Calculated properties

PBE0-D3(BJ)//ωB97X-D3(BJ) gives the gas-phase ion-pair formation e⁻ + LaCp2Br → LaCpBr⁺ + Cp⁻ + e⁻ (remark: not checked against measurements) a thermochemical threshold energy at 0 K of 7.74 eV.

CCSD(T)//ωB97X-D3(BJ) gives the gas-phase dissociative ionization e⁻ + BF3(PMe3) → BF2(PMe3)⁺ + F + 2 e⁻ (remark: not checked against measurements) a thermochemical threshold energy at 0 K of 11.80 eV.

B2GP-PLYP-D3(BJ)//ωB97X-D3(BJ) predicts that the gas-phase dissociative electron attachment e⁻ + YCl2(OSiMe3) → YCl2 + OSiMe3⁻ (remark: not checked against measurements) has a thermochemical threshold energy at 0 K of 2.90 eV.

ωB97M-V//ωB97X-D3(BJ) predicts that the gas-phase dissociative electron attachment e⁻ + Cr(CO)4(PMe3) → Cr(CO)3(PMe3)⁻ + CO (remark: not checked against measurements; a ground state's spin is unsure) has a thermochemical threshold energy at 0 K of 0.81 eV.

B2GP-PLYP-D3(BJ)//ωB97X-D3(BJ) predicts that the gas-phase dissociative electron attachment e⁻ + MgCp(NHtBu) → Mg(NHtBu)⁻ + Cp (remark: not checked against measurements) has a thermochemical threshold energy at 0 K of 2.60 eV.

PBE0-D3(BJ)//ωB97X-D3(BJ) gives the gas-phase dissociative electron attachment e⁻ + Sc(NMe2)2(OH) → Sc(NMe2)(OH) + NMe2⁻ (remark: not checked against measurements) a thermochemical threshold energy at 0 K of 3.17 eV.

B2GP-PLYP-D3(BJ)//ωB97X-D3(BJ) predicts that the gas-phase dissociative ionization e⁻ + RhCp(vtms) → RhCp⁺ + SiMe3(vinyl) + 2 e⁻ (vtms: vinyltrimethylsilane) (remark: not checked against measurements) has a thermochemical threshold energy at 0 K of 9.12 eV.

ωB97M-V//ωB97X-D3(BJ) predicts that the gas-phase dissociative electron attachment e⁻ + LaEt2(NH2) → LaEt2⁻ (rearranged) + NH2 (remark: not checked against measurements) has a thermochemical threshold energy at 0 K of 3.58 eV.

PBE0-D3(BJ)//ωB97X-D3(BJ) predicts that the gas-phase dissociative ionization e⁻ + Si(NMe2)2(OEt) → Si(NMe2)(OEt) + NMe2⁺ (rearranged) + 2 e⁻ (remark: not checked against measurements) has a thermochemical threshold energy at 0 K of 7.79 eV.

ωB97M-V//ωB97X-D3(BJ) predicts that the gas-phase dissociative ionization e⁻ + Hf(iPr)(NMe2)3 → Hf(iPr)(NMe2)2⁺ (rearranged) + NMe2 + 2 e⁻ (remark: not checked against measurements) has a thermochemical threshold energy at 0 K of 9.54 eV.

ωB97M-V//ωB97X-D3(BJ) predicts that the gas-phase dissociative electron attachment e⁻ + Ti(NMe2)3(O2CH) → Ti(NMe2)2(O2CH)⁻ + NMe2 (remark: not checked against measurements; a ground state's spin is unsure) has a thermochemical threshold energy at 0 K of 2.56 eV.

r2SCAN-D4//ωB97X-D3(BJ) gives the gas-phase dissociative electron attachment e⁻ + Y(NMe2)2(OH) → Y(NMe2)(OH)⁻ + NMe2 (remark: not checked against measurements) a thermochemical threshold energy at 0 K of 2.66 eV.

CCSD(T)//ωB97X-D3(BJ) predicts that the gas-phase dissociative ionization e⁻ + RuCpEt → RuEt⁺ (rearranged) + Cp + 2 e⁻ (remark: not checked against measurements; some of this molecule's thresholds have a large triples correction) has a thermochemical threshold energy at 0 K of 11.30 eV.

PBE0-D3(BJ)//ωB97X-D3(BJ) gives the gas-phase dissociative electron attachment e⁻ + MgCp(vinyl) → MgCp⁻ + C2H3 (remark: not checked against measurements) a thermochemical threshold energy at 0 K of 2.02 eV.

PBE0-D3(BJ)//ωB97X-D3(BJ) gives the gas-phase ion-pair formation e⁻ + PH(NMe2) → PH⁻ + NMe2⁺ (rearranged) + e⁻ (remark: not checked against measurements) a thermochemical threshold energy at 0 K of 7.81 eV.

PBE0-D3(BJ)//ωB97X-D3(BJ) gives the gas-phase dissociative ionization e⁻ + Nb(NMe2)4 → Nb(NMe2)3 + NMe2⁺ (rearranged) + 2 e⁻ (remark: not checked against measurements) a thermochemical threshold energy at 0 K of 9.34 eV.

CCSD(T)//ωB97X-D3(BJ) predicts that the gas-phase dissociative electron attachment e⁻ + RhCp(PH3) → Rh(PH3)⁻ + Cp (remark: not checked against measurements; a ground state's spin is unsure) has a thermochemical threshold energy at 0 K of 2.71 eV.

PBE0-D3(BJ)//ωB97X-D3(BJ) predicts that the gas-phase dissociative electron attachment e⁻ + Pd(OH)(Me-amd) → Pd(Me-amd) + OH⁻ (Me-amd: N,N'-dimethylacetamidinato) (remark: not checked against measurements) has a thermochemical threshold energy at 0 K of 1.33 eV.

ωB97M-V//ωB97X-D3(BJ) predicts that the gas-phase ion-pair formation e⁻ + RhCp(vtms)(CO) → Rh(vtms)(CO)⁺ (rearranged) + Cp⁻ + e⁻ (vtms: vinyltrimethylsilane) (remark: not checked against measurements) has a thermochemical threshold energy at 0 K of 8.11 eV.

CCSD(T)//ωB97X-D3(BJ) predicts that electron-impact cracking of ZrCl₃(O₂CH) gas to ZrCl₂(O₂CH)⁺ + Cl + 2e⁻ (remark: not checked against measurements) has a thermochemical threshold energy at 0 K of 11.77 eV.

CCSD(T)//ωB97X-D3(BJ) predicts that electron-impact cracking of Ta(SiH₃)Cl₄ gas to Ta(SiH₃)Cl₃⁺ + Cl + 2e⁻ (remark: not checked against measurements) has a thermochemical threshold energy at 0 K of 10.96 eV.

ωB97M-V//ωB97X-D3(BJ) predicts that the gas-phase dissociative ionization e⁻ + GeMe3(NiPr2) → GeMe3⁺ + NiPr2 + 2 e⁻ (remark: not checked against measurements) has a thermochemical threshold energy at 0 K of 9.37 eV.

PBE0-D3(BJ)//ωB97X-D3(BJ) predicts that the gas-phase dissociative ionization e⁻ + Ti(SiMe3)(OMe)3 → Ti(SiMe3)(OMe)2 + OCH3⁺ (rearranged) + 2 e⁻ (remark: not checked against measurements) has a thermochemical threshold energy at 0 K of 11.68 eV.

CCSD(T)//ωB97X-D3(BJ) predicts that the gas-phase ion-pair formation e⁻ + 4-MeOC6H4NH2 → C6H6N⁺ (SMILES Nc1cc[c]cc1) + OCH3⁻ + e⁻ (parent molecule: 4-methoxyaniline) (remark: not checked against measurements) has a thermochemical threshold energy at 0 K of 10.47 eV.

PBE0-D3(BJ)//ωB97X-D3(BJ) predicts that the gas-phase dissociative electron attachment e⁻ + Pt(OH)(acac) → Pt(acac)⁻ + OH (acac: acetylacetonato) (remark: not checked against measurements) has a thermochemical threshold energy at 0 K of 2.43 eV.

r2SCAN-D4//ωB97X-D3(BJ) gives the gas-phase dissociative ionization e⁻ + ScCl2(OtBu) → ScCl(OtBu) + Cl⁺ + 2 e⁻ (remark: not checked against measurements) a thermochemical threshold energy at 0 K of 18.33 eV.

B2GP-PLYP-D3(BJ)//ωB97X-D3(BJ) predicts that the gas-phase dissociative electron attachment e⁻ + Ti(OMe)4(NHMe2) → Ti(OMe)4⁻ + HNMe2 (remark: not checked against measurements) has a thermochemical threshold energy at 0 K of 0.48 eV.

ωB97M-V//ωB97X-D3(BJ) gives the gas-phase ion-pair formation e⁻ + SbMe2(NiPr2) → SbMe2⁻ + NiPr2⁺ (rearranged) + e⁻ (remark: not checked against measurements) a thermochemical threshold energy at 0 K of 5.95 eV.

r2SCAN-D4//ωB97X-D3(BJ) predicts that the gas-phase dissociative electron attachment e⁻ + TiEt4 → TiEt3 + C2H5⁻ (remark: not checked against measurements) has a thermochemical threshold energy at 0 K of 2.92 eV.

r2SCAN-D4//ωB97X-D3(BJ) predicts that the gas-phase dissociative electron attachment e⁻ + ScCp2Br → ScCpBr⁻ + Cp (remark: not checked against measurements; a ground state's spin is unsure) has a thermochemical threshold energy at 0 K of 3.31 eV.

B2GP-PLYP-D3(BJ)//ωB97X-D3(BJ) gives the gas-phase dissociative ionization e⁻ + TaCl3(OiPr)2 → TaCl2(OiPr)2⁺ + Cl + 2 e⁻ (remark: not checked against measurements) a thermochemical threshold energy at 0 K of 9.64 eV.

PBE0-D3(BJ)//ωB97X-D3(BJ) gives the gas-phase ion-pair formation e⁻ + RhCp(NCMe) → RhCp⁻ + MeCN⁺ + e⁻ (NCMe: acetonitrile) (remark: not checked against measurements) a thermochemical threshold energy at 0 K of 12.74 eV.